Calculated properties

Crystal; Case; Theory; Remark; Result
substitutional Cl on the Al sublattice at the Σ9 (221)/[1-10] STGB in CsCl-type NiAl; substituting for Al 0.2 Å from the boundary plane, one solute atom per 0.74 nm²; r²SCAN; not checked against measurements; ΔE_seg from a substitutional site in bulk NiAl (negative = attractive) -1.60 eV
Cl replacing Ni at the coincidence interface of NiAl(110) with O-terminated α-quartz SiO2(0001); one solute atom per 1.74 nm², matched at 15:8 surface cells, rotated by 30°, SiO2 strained by 2.9% and 0.8%; GGA-PBEsol; "not checked against measurements; an idealized interface, with no sites tried inside the SiO2; the partner has distorted; the solute relaxes over 1 Å off that site"; solute binding energy at the most stable site relative to a substitutional site in bulk NiAl, negative if bound -4.94 eV